DFT results

PBEsol + Boltzmann transport with a constant relaxation time predicts that 1T-Nb2CS2 (r2SCAN structure) (remark: the same calculation in r2SCAN missed its lab check on Hall coefficients for a constant mean free path; without dispersion, so weakly bound layers or chains may lie too far apart; so anisotropic that a polycrystal's value can lie far from the mean; numerically unsure, as it hardly conducts in one direction) has an ordinary R_H at 295 K (H ∥ a, low-field limit, negative if electron-like) of -1.36 ×10⁻¹⁰ m³/C, an ordinary weak-field Hall coefficient at 295 K with the field along the c axis (negative for electron-like carriers) of -3.23 ×10⁻¹⁰ m³/C and a directionally averaged low-field Hall coefficient R_0 at T = 295 K of -1.98 ×10⁻¹⁰ m³/C.
HSE06 + Boltzmann transport with a constant mean free path predicts that Lu3Ru2Ge3 (Cmcm) (r2SCAN structure, axes a < b < c) (remark: the same calculation in r2SCAN missed its lab check; so anisotropic that a polycrystal's value can lie far from the mean) has an ordinary R_H at 295 K (H ∥ a, low-field limit, negative if electron-like) of 0.466 ×10⁻¹⁰ m³/C, an ordinary Hall effect (OHE) coefficient in a weak b-axis magnetic field at 295 K (negative for electrons) of 6.78 ×10⁻¹⁰ m³/C, an ordinary weak-field Hall coefficient at 295 K with the field along the c axis (negative for electron-like carriers) of 8.56 ×10⁻¹⁰ m³/C and a directionally averaged low-field Hall coefficient R_0 at T = 295 K of 5.27 ×10⁻¹⁰ m³/C.
r²SCAN + Boltzmann transport with a constant mean free path predicts that Li4Ba3Sb4 (Immm) (r2SCAN structure, axes a < b < c) (remark: this method missed its lab check; without dispersion, so weakly bound layers or chains may lie too far apart; its Fermi surface is small, so slight doping could change this greatly; it has a gap, or nearly one, in some functional, so may be no metal; a component's sign depends on the scattering that is assumed; so anisotropic that a polycrystal's value can lie far from the mean; numerically unsure, as it hardly conducts in one direction) has an ordinary R_H at 295 K (H ∥ a, low-field limit, negative if electron-like) of 653 ×10⁻¹⁰ m³/C, an ordinary Hall effect (OHE) coefficient in a weak b-axis magnetic field at 295 K (negative for electrons) of 1030 ×10⁻¹⁰ m³/C, an ordinary weak-field Hall coefficient at 295 K with the field along the c axis (negative for electron-like carriers) of -57.9 ×10⁻¹⁰ m³/C and a directionally averaged low-field Hall coefficient R_0 at T = 295 K of 540 ×10⁻¹⁰ m³/C.
r²SCAN+SOC + Boltzmann transport with a constant relaxation time predicts that Lu4Ni13C4 (Cmmm) (r2SCAN structure, axes c < a < b) (remark: the same calculation in r2SCAN missed its lab check on Hall coefficients for a constant mean free path; a component's sign depends on the scattering that is assumed) has an ordinary R_H at 295 K (H ∥ a, low-field limit, negative if electron-like) of 3.93 ×10⁻¹⁰ m³/C, an ordinary Hall effect (OHE) coefficient in a weak b-axis magnetic field at 295 K (negative for electrons) of 9.62 ×10⁻¹⁰ m³/C, an ordinary weak-field Hall coefficient at 295 K with the field along the c axis (negative for electron-like carriers) of 2.13 ×10⁻¹⁰ m³/C and a directionally averaged low-field Hall coefficient R_0 at T = 295 K of 5.22 ×10⁻¹⁰ m³/C.
LAK + Boltzmann transport with a constant mean free path predicts that YPtP (P-6m2) (r2SCAN structure) (remark: the same calculation in r2SCAN missed its lab check; a component's sign depends on the scattering that is assumed) has an ordinary R_H at 295 K (H ∥ a, low-field limit, negative if electron-like) of -1.31 ×10⁻¹⁰ m³/C, an ordinary weak-field Hall coefficient at 295 K with the field along the c axis (negative for electron-like carriers) of 12.5 ×10⁻¹⁰ m³/C and a directionally averaged low-field Hall coefficient R_0 at T = 295 K of 3.28 ×10⁻¹⁰ m³/C.
HSE06 + Boltzmann transport with a constant relaxation time gives BaPd (Cmcm) (r2SCAN structure, axes a < c < b) (remark: the same calculation in r2SCAN missed its lab check on Hall coefficients for a constant mean free path; this method found a gap on its coarse mesh, which may be false; the mean Hall coefficient's sign depends on the scattering that is assumed; so anisotropic that a polycrystal's value can lie far from the mean) an ordinary R_H at 295 K (H ∥ a, low-field limit, negative if electron-like) of 44.3 ×10⁻¹⁰ m³/C, an ordinary Hall effect (OHE) coefficient in a weak b-axis magnetic field at 295 K (negative for electrons) of 11.3 ×10⁻¹⁰ m³/C, an ordinary weak-field Hall coefficient at 295 K with the field along the c axis (negative for electron-like carriers) of -121 ×10⁻¹⁰ m³/C and a directionally averaged low-field Hall coefficient R_0 at T = 295 K of -22.0 ×10⁻¹⁰ m³/C.
r²SCAN + Boltzmann transport with a constant relaxation time gives Ca3Pb (Pm-3m) (r2SCAN structure) (remark: this method missed its lab check on Hall coefficients for a constant mean free path; its Fermi surface is small, so slight doping could change this greatly; it has a gap, or nearly one, in some functional, so may be no metal; the lattice has imaginary phonons at 295 K in one or more functionals) an ordinary R_H (295 K, B → 0) of -581 ×10⁻¹⁰ m³/C.
PBEsol + Boltzmann transport with a constant relaxation time gives LiSnS2 (R-3m) (r2SCAN structure) (remark: the same calculation in r2SCAN missed its lab check on Hall coefficients for a constant mean free path; the lattice has imaginary phonons at 295 K in one or more functionals; the mean Hall coefficient's sign depends on the scattering that is assumed) an ordinary R_H at 295 K (H ∥ a, low-field limit, negative if electron-like) of 0.874 ×10⁻¹⁰ m³/C, an ordinary weak-field Hall coefficient at 295 K with the field along the c axis (negative for electron-like carriers) of -3.78 ×10⁻¹⁰ m³/C and a directionally averaged low-field Hall coefficient R_0 at T = 295 K of -0.678 ×10⁻¹⁰ m³/C.
LAK + Boltzmann transport with a constant mean free path predicts that Au3In2 (P-3m1) (r2SCAN structure) (remark: the same calculation in r2SCAN missed its lab check; the lattice has imaginary phonons at 295 K in one or more functionals) has an ordinary R_H at 295 K (H ∥ a, low-field limit, negative if electron-like) of 0.678 ×10⁻¹⁰ m³/C, an ordinary weak-field Hall coefficient at 295 K with the field along the c axis (negative for electron-like carriers) of 0.685 ×10⁻¹⁰ m³/C and a directionally averaged low-field Hall coefficient R_0 at T = 295 K of 0.681 ×10⁻¹⁰ m³/C.
PBEsol + Boltzmann transport with a constant mean free path gives La2Sn5 (Cmmm) (r2SCAN structure, axes a < c < b) (remark: the same calculation in r2SCAN missed its lab check; a component's sign depends on the scattering that is assumed; so anisotropic that a polycrystal's value can lie far from the mean) an ordinary R_H at 295 K (H ∥ a, low-field limit, negative if electron-like) of 1.88 ×10⁻¹⁰ m³/C, an ordinary Hall effect (OHE) coefficient in a weak b-axis magnetic field at 295 K (negative for electrons) of -2.44 ×10⁻¹⁰ m³/C, an ordinary weak-field Hall coefficient at 295 K with the field along the c axis (negative for electron-like carriers) of 9.42 ×10⁻¹⁰ m³/C and a directionally averaged low-field Hall coefficient R_0 at T = 295 K of 2.95 ×10⁻¹⁰ m³/C.
LAK + Boltzmann transport with a constant mean free path gives parkerite-type Ni3Bi2Se2 (r2SCAN structure, axes c < b < a) (remark: the same calculation in r2SCAN missed its lab check) a directionally averaged low-field Hall coefficient R_0 at T = 295 K of 2.08 ×10⁻¹⁰ m³/C.
HSE06 + Boltzmann transport with a constant mean free path predicts that Pt3Ge (I4/mcm) (r2SCAN structure) (remark: the same calculation in r2SCAN missed its lab check; the lattice has imaginary phonons at 295 K in one or more functionals) has an ordinary R_H at 295 K (H ∥ a, low-field limit, negative if electron-like) of 11.6 ×10⁻¹⁰ m³/C, an ordinary weak-field Hall coefficient at 295 K with the field along the c axis (negative for electron-like carriers) of -49.8 ×10⁻¹⁰ m³/C and a directionally averaged low-field Hall coefficient R_0 at T = 295 K of -8.85 ×10⁻¹⁰ m³/C.
r²SCAN + Boltzmann transport with a constant relaxation time gives C14 Laves phase Na2Ba (P6_3/mmc) (r2SCAN structure) (remark: this method missed its lab check on Hall coefficients for a constant mean free path; a lower, magnetic state may exist) an ordinary R_H at 295 K (H ∥ a, low-field limit, negative if electron-like) of -7.61 ×10⁻¹⁰ m³/C, an ordinary weak-field Hall coefficient at 295 K with the field along the c axis (negative for electron-like carriers) of -5.11 ×10⁻¹⁰ m³/C and a directionally averaged low-field Hall coefficient R_0 at T = 295 K of -6.77 ×10⁻¹⁰ m³/C.
HSE06 + Boltzmann transport with a constant relaxation time predicts that Y4Rh9Si5 (R-3m) (r2SCAN structure) (remark: the same calculation in r2SCAN missed its lab check on Hall coefficients for a constant mean free path; so anisotropic that a polycrystal's value can lie far from the mean) has an ordinary R_H at 295 K (H ∥ a, low-field limit, negative if electron-like) of 5.22 ×10⁻¹⁰ m³/C, an ordinary weak-field Hall coefficient at 295 K with the field along the c axis (negative for electron-like carriers) of 13.0 ×10⁻¹⁰ m³/C and a directionally averaged low-field Hall coefficient R_0 at T = 295 K of 7.82 ×10⁻¹⁰ m³/C.
LAK + Boltzmann transport with a constant relaxation time gives Ta3B4 (Immm) (r2SCAN structure, axes a < b < c) (remark: the same calculation in r2SCAN missed its lab check on Hall coefficients for a constant mean free path; a component's sign depends on the scattering that is assumed) an ordinary R_H at 295 K (H ∥ a, low-field limit, negative if electron-like) of -3.15 ×10⁻¹⁰ m³/C, an ordinary Hall effect (OHE) coefficient in a weak b-axis magnetic field at 295 K (negative for electrons) of -0.350 ×10⁻¹⁰ m³/C, an ordinary weak-field Hall coefficient at 295 K with the field along the c axis (negative for electron-like carriers) of -1.74 ×10⁻¹⁰ m³/C and a directionally averaged low-field Hall coefficient R_0 at T = 295 K of -1.75 ×10⁻¹⁰ m³/C.
RPBE + Boltzmann transport with electron-phonon scattering predicts that Li2AuSn (F-43m) (remark: the same calculation in r2SCAN missed its lab check on Hall coefficients for a constant mean free path) has an ordinary R_H (295 K, B → 0) of 2.38 ×10⁻¹⁰ m³/C and a phonon-limited Hall mobility μ_H at 295 K of 18 cm²/(V s).
HSE06 + Boltzmann transport with a constant mean free path gives LaAuAl (Pnma) (r2SCAN structure, axes b < c < a) (remark: the same calculation in r2SCAN missed its lab check) an ordinary R_H at 295 K (H ∥ a, low-field limit, negative if electron-like) of 2.32 ×10⁻¹⁰ m³/C, an ordinary Hall effect (OHE) coefficient in a weak b-axis magnetic field at 295 K (negative for electrons) of -1.27 ×10⁻¹⁰ m³/C, an ordinary weak-field Hall coefficient at 295 K with the field along the c axis (negative for electron-like carriers) of 2.55 ×10⁻¹⁰ m³/C and a directionally averaged low-field Hall coefficient R_0 at T = 295 K of 1.20 ×10⁻¹⁰ m³/C.
PBEsol + Boltzmann transport with a constant mean free path gives Mo2IrB2 (Pnnm) (r2SCAN structure, axes c < a < b) (remark: the same calculation in r2SCAN missed its lab check; the mean Hall coefficient's sign depends on the scattering that is assumed) an ordinary R_H at 295 K (H ∥ a, low-field limit, negative if electron-like) of -2.32 ×10⁻¹⁰ m³/C, an ordinary Hall effect (OHE) coefficient in a weak b-axis magnetic field at 295 K (negative for electrons) of -1.24 ×10⁻¹⁰ m³/C, an ordinary weak-field Hall coefficient at 295 K with the field along the c axis (negative for electron-like carriers) of 3.38 ×10⁻¹⁰ m³/C and a directionally averaged low-field Hall coefficient R_0 at T = 295 K of -0.062 ×10⁻¹⁰ m³/C.
r²SCAN + Boltzmann transport with a constant relaxation time predicts that SrTl2 (P6_3/mmc) (r2SCAN structure) (remark: this method missed its lab check on Hall coefficients for a constant mean free path) has an ordinary R_H at 295 K (H ∥ a, low-field limit, negative if electron-like) of -26.6 ×10⁻¹⁰ m³/C, an ordinary weak-field Hall coefficient at 295 K with the field along the c axis (negative for electron-like carriers) of -24.4 ×10⁻¹⁰ m³/C and a directionally averaged low-field Hall coefficient R_0 at T = 295 K of -25.9 ×10⁻¹⁰ m³/C.
r²SCAN+SOC + Boltzmann transport with a constant relaxation time gives LuCuSi (P6_3/mmc) (r2SCAN structure) (remark: the same calculation in r2SCAN missed its lab check on Hall coefficients for a constant mean free path; the mean Hall coefficient's sign depends on the scattering that is assumed) an ordinary R_H at 295 K (H ∥ a, low-field limit, negative if electron-like) of 11.7 ×10⁻¹⁰ m³/C, an ordinary weak-field Hall coefficient at 295 K with the field along the c axis (negative for electron-like carriers) of 10.8 ×10⁻¹⁰ m³/C and a directionally averaged low-field Hall coefficient R_0 at T = 295 K of 11.4 ×10⁻¹⁰ m³/C.
r²SCAN+SOC + Boltzmann transport with a constant relaxation time gives Ni3Sn (Pmmn) (r2SCAN structure, axes a < c < b) (remark: the same calculation in r2SCAN missed its lab check on Hall coefficients for a constant mean free path; the mean Hall coefficient's sign depends on the scattering that is assumed) an ordinary R_H at 295 K (H ∥ a, low-field limit, negative if electron-like) of 0.171 ×10⁻¹⁰ m³/C, an ordinary Hall effect (OHE) coefficient in a weak b-axis magnetic field at 295 K (negative for electrons) of -0.167 ×10⁻¹⁰ m³/C, an ordinary weak-field Hall coefficient at 295 K with the field along the c axis (negative for electron-like carriers) of 0.671 ×10⁻¹⁰ m³/C and a directionally averaged low-field Hall coefficient R_0 at T = 295 K of 0.225 ×10⁻¹⁰ m³/C.
r²SCAN+SOC + Boltzmann transport with a constant mean free path gives Cu2Sb (P4/nmm) (r2SCAN structure) (remark: the same calculation in r2SCAN missed its lab check) an ordinary R_H at 295 K (H ∥ a, low-field limit, negative if electron-like) of 1.20 ×10⁻¹⁰ m³/C, an ordinary weak-field Hall coefficient at 295 K with the field along the c axis (negative for electron-like carriers) of 1.80 ×10⁻¹⁰ m³/C and a directionally averaged low-field Hall coefficient R_0 at T = 295 K of 1.40 ×10⁻¹⁰ m³/C.
RPBE + Boltzmann transport with electron-phonon scattering predicts that B2 LiAg (remark: the same calculation in r2SCAN missed its lab check on Hall coefficients for a constant mean free path) has an ordinary R_H (295 K, B → 0) of -0.781 ×10⁻¹⁰ m³/C and a phonon-limited Hall mobility μ_H at 295 K of 11 cm²/(V s).
PBEsol + Boltzmann transport with a constant relaxation time predicts that WP2 (C2/m) (r2SCAN structure, axes b < c < a) (remark: the same calculation in r2SCAN missed its lab check on Hall coefficients for a constant mean free path; a component's sign depends on the scattering that is assumed; so anisotropic that a polycrystal's value can lie far from the mean) has a directionally averaged low-field Hall coefficient R_0 at T = 295 K of -6.13 ×10⁻¹⁰ m³/C.
PBEsol + Boltzmann transport with a constant relaxation time gives damiaoite (PtIn2) (r2SCAN structure) (remark: the same calculation in r2SCAN missed its lab check on Hall coefficients for a constant mean free path) an ordinary R_H (295 K, B → 0) of 1.38 ×10⁻¹⁰ m³/C.
LAK + Boltzmann transport with a constant mean free path gives Nb3Al2N (P4132) (r2SCAN structure) (remark: the same calculation in r2SCAN missed its lab check) an ordinary R_H (295 K, B → 0) of 16.0 ×10⁻¹⁰ m³/C.
RPBE + Boltzmann transport with electron-phonon scattering predicts that B2 RuSi (remark: the same calculation in r2SCAN missed its lab check on Hall coefficients for a constant mean free path) has an ordinary R_H (295 K, B → 0) of 3.17 ×10⁻¹⁰ m³/C and a phonon-limited Hall mobility μ_H at 295 K of 66 cm²/(V s).
PBEsol + Boltzmann transport with a constant relaxation time gives LiAu3Sn4 (P6_3mc) (r2SCAN structure) (remark: the same calculation in r2SCAN missed its lab check on Hall coefficients for a constant mean free path; so anisotropic that a polycrystal's value can lie far from the mean) an ordinary R_H at 295 K (H ∥ a, low-field limit, negative if electron-like) of 2.30 ×10⁻¹⁰ m³/C, an ordinary weak-field Hall coefficient at 295 K with the field along the c axis (negative for electron-like carriers) of 5.11 ×10⁻¹⁰ m³/C and a directionally averaged low-field Hall coefficient R_0 at T = 295 K of 3.24 ×10⁻¹⁰ m³/C.
LAK + Boltzmann transport with a constant relaxation time gives antiperovskite La3InC (r2SCAN structure) (remark: the same calculation in r2SCAN missed its lab check on Hall coefficients for a constant mean free path) an ordinary R_H (295 K, B → 0) of 18.4 ×10⁻¹⁰ m³/C.
r²SCAN + Boltzmann transport with electron-phonon scattering gives HfGe2 (Cmcm) (axes c < a < b) (remark: this method missed its lab check on Hall coefficients for a constant mean free path; so anisotropic that a polycrystal's value can lie far from the mean) an ordinary R_H at 295 K (H ∥ a, low-field limit, negative if electron-like) of -25.9 ×10⁻¹⁰ m³/C, an ordinary Hall effect (OHE) coefficient in a weak b-axis magnetic field at 295 K (negative for electrons) of -4.93 ×10⁻¹⁰ m³/C, an ordinary weak-field Hall coefficient at 295 K with the field along the c axis (negative for electron-like carriers) of -29.5 ×10⁻¹⁰ m³/C, a directionally averaged low-field Hall coefficient R_0 at T = 295 K of -20.1 ×10⁻¹⁰ m³/C and a phonon-limited μ_H at 295 K (from directional averages) of 79 cm²/(V s).
HSE06 + Boltzmann transport with a constant relaxation time gives YPtIn (P-62m) (r2SCAN structure) (remark: the same calculation in r2SCAN missed its lab check on Hall coefficients for a constant mean free path; so anisotropic that a polycrystal's value can lie far from the mean) an ordinary R_H at 295 K (H ∥ a, low-field limit, negative if electron-like) of 2.26 ×10⁻¹⁰ m³/C, an ordinary weak-field Hall coefficient at 295 K with the field along the c axis (negative for electron-like carriers) of 14.9 ×10⁻¹⁰ m³/C and a directionally averaged low-field Hall coefficient R_0 at T = 295 K of 6.49 ×10⁻¹⁰ m³/C.
LAK + Boltzmann transport with a constant mean free path predicts that Pt8In2As (P4/mmm) (r2SCAN structure) (remark: the same calculation in r2SCAN missed its lab check) has an ordinary R_H at 295 K (H ∥ a, low-field limit, negative if electron-like) of 6.93 ×10⁻¹⁰ m³/C, an ordinary weak-field Hall coefficient at 295 K with the field along the c axis (negative for electron-like carriers) of 9.48 ×10⁻¹⁰ m³/C and a directionally averaged low-field Hall coefficient R_0 at T = 295 K of 7.78 ×10⁻¹⁰ m³/C.